DFT results

According to GGA-PBEsol, TiTaNbRh (P4mm) has a density of states within about 0.2 eV of the Fermi energy of 0.694 states/eV per atom, a ⟨vF⟩ of 3.879 10⁵ m/s, a Voigt–Reuss–Hill shear modulus of 70.20 GPa, a Hill Young's modulus EH of 188.4 GPa, an elastic stiffness coefficient c11 of 267.9 GPa and an elastic stiffness coefficient c12 of 191.8 GPa.
At the SG4 level, the (110) surface of ScZrIrAg (F-43m) (7.0 Å film) shows a density of states within about 0.2 eV of the Fermi energy of 0.774 states/eV per atom.
At the GGA-PBEsol level, a (001)-oriented intermetallic Rh2Zn surface (I4/mmm) (5.5-Å-thick slab) shows a density of states within about 0.2 eV of the Fermi energy of 2.365 states/eV per atom.
According to LDA, the (11-20) surface of TaCoNiSi3 (R3m) (7.7 Å film) has a density of states within about 0.2 eV of the Fermi energy of 0.408 states/eV per atom.
At the GGA-PBEsol level, a (0001)-oriented intermetallic TaRh3 surface (P63/mmc) (13.3-Å-thick slab) shows a density of states within about 0.2 eV of the Fermi energy of 0.866 states/eV per atom.
At the SG4 level, a (110)-oriented intermetallic Pt4Au5 surface (I4/mmm) (18.1-Å-thick slab) shows a density of states within about 0.2 eV of the Fermi energy of 0.835 states/eV per atom.
According to LDA, a slab cut parallel to the (110) plane of intermetallic Sr4RhAg2 (~13 Å thick, indexed on the ordered crystal's axes) has a density of states within about 0.2 eV of the Fermi energy of 0.660 states/eV per atom.
According to r²SCAN, a slab cut parallel to the (101) plane of intermetallic Ti3Mo2Zn (film thickness ~9 Å, {310}-oriented with respect to the parent cubic axes, Nb in place of the outermost Ti) has a density of states within about 0.2 eV of the Fermi energy of 1.024 states/eV per atom.
At the LDA level, FeZn2 (I4/mmm) shows a density of states within about 0.2 eV of the Fermi energy of 0.404 states/eV per atom, a ⟨vF⟩ of 5.559 10⁵ m/s, a spin polarisation of the electronic states near the Fermi level of -16.44 % and a maximum local spin moment of 2.448 μB.
At the PBEsol+SOC level, the (110) surface of Fe2IrAl3 (P4/mmm) (4.1 Å film) (remark: doubtful) shows a density of states within about 0.2 eV of the Fermi energy of 0.685 states/eV per atom.
At the WC level, Mg5Hf3 (P4/mmm) shows a density of states within about 0.2 eV of the Fermi energy of 0.661 states/eV per atom.
At the WC level, a slab cut parallel to the (010) plane of tantalum platinum silicide (TaPt2Si3) (around 9 Å in thickness, indices relative to the ordered structure's axes, outermost Ta exchanged for Hf) shows a density of states within about 0.2 eV of the Fermi energy of 0.562 states/eV per atom.
At the r²SCAN level, intermetallic Ru4NiAl5 (P4/mmm) shows a density of states within about 0.2 eV of the Fermi energy of 0.606 states/eV per atom.
According to r²SCAN+SOC, a (100)-oriented intermetallic Au3Ag4Sn2 surface (C2/m) (8.9-Å-thick slab) (remark: doubtful) has a density of states within about 0.2 eV of the Fermi energy of 0.291 states/eV per atom.
At the HSE level, intermetallic Pd4Ag (R-3m) shows a density of states within about 0.2 eV of the Fermi energy of 1.016 states/eV per atom.
According to HSE, a (10-10)-oriented intermetallic Zr2Co3Al surface (P63/mmc) (4.4-Å-thick slab) has a density of states within about 0.2 eV of the Fermi energy of 0.419 states/eV per atom, a spin polarisation of the electronic states near the Fermi level of 41.45 % and a maximum local spin moment of 2.010 μB.
According to HISS, a (10-10)-oriented intermetallic Zn2Al7 surface (P-31m) (12.7-Å-thick slab) has a density of states within about 0.2 eV of the Fermi energy of 0.341 states/eV per atom.
At the r²SCAN level, intermetallic FeCo3Pd3 (Imm2) shows a density of states within about 0.2 eV of the Fermi energy of 0.643 states/eV per atom, a spin polarisation of the electronic states near the Fermi level of -60.36 % and a maximum local spin moment of 3.105 μB.
At the r²SCAN+SOC level, intermetallic Pt2AuZn3 (P4/mmm) shows a density of states within about 0.2 eV of the Fermi energy of 0.254 states/eV per atom.
At the HSE12 level, a (110)-oriented intermetallic FeCo5 surface (P4/mmm) (10.4-Å-thick slab) (remark: doubtful: the run may have ended in a false, metastable or unconverged electronic or spin state) shows a density of states within about 0.2 eV of the Fermi energy of 0.168 states/eV per atom and a spin polarisation of the electronic states near the Fermi level of 14.03 %.
At the r²SCAN level, the (110) surface of W3MoCr2 (P4/mmm) (4.3 Å film) shows a density of states within about 0.2 eV of the Fermi energy of 1.133 states/eV per atom.
According to HSE, a (100)-oriented intermetallic Pt5Cu4 surface (I4/mmm) (8.1-Å-thick slab) has a density of states within about 0.2 eV of the Fermi energy of 0.466 states/eV per atom.
At the r²SCAN+D3(BJ)-ATM level, a (110)-oriented Zr8N3O2 surface (C2/m) (11.0-Å-thick slab) shows a density of states within about 0.2 eV of the Fermi energy of 0.587 states/eV per atom.
At the GGA-PBEsol level, a (10-10)-oriented intermetallic Pt3Cu surface (R-3m) (3.9-Å-thick slab) shows a density of states within about 0.2 eV of the Fermi energy of 1.281 states/eV per atom.